DFT results

Hf₂Nb₂O₉ deposited on 4H-SiC | r²SCAN (remark: a learned potential made the glass) | insulator mass density ρ: 5.62 g cm⁻³ | gate dielectric optical permittivity ε_opt: 3.86
amorphous La0.8Si0.2O1.37N0.15 on GaN | r²SCAN (remark: a learned potential made the glass) | insulator mass density ρ: 5.57 g cm⁻³ | gate dielectric optical permittivity ε_opt: 4.01
ScN₀.₁₄O₁.₂₉ deposited on 4H-SiC | r²SCAN (remark: a learned potential made the glass) | insulator mass density ρ: 3.59 g cm⁻³ | gate dielectric optical permittivity ε_opt: 4.39
Al₀.₅B₀.₅O₀.₃₃N₀.₇₈ deposited on GaN | r²SCAN (remark: a learned potential made the glass) | insulator mass density ρ: 2.51 g cm⁻³ | gate dielectric optical permittivity ε_opt: 3.42
Sc₀.₈Nb₀.₂O₁.₇ deposited on GaN | r²SCAN (remark: a learned potential made the glass) | insulator mass density ρ: 3.69 g cm⁻³ | gate dielectric optical permittivity ε_opt: 4.03
CaHfO₃ deposited on GaN | r²SCAN (remark: a learned potential made the glass) | insulator mass density ρ: 5.96 g cm⁻³ | gate dielectric optical permittivity ε_opt: 3.48
SrO deposited on 4H-SiC | r²SCAN (remark: a learned potential made the glass) | insulator mass density ρ: 4.12 g cm⁻³ | gate dielectric optical permittivity ε_opt: 3.25
Ta₀.₅Tm₀.₅O₁.₇₁N₀.₁₉ deposited on 4H-SiC | r²SCAN (remark: a learned potential made the glass) | insulator mass density ρ: 8.53 g cm⁻³ | gate dielectric optical permittivity ε_opt: 4.23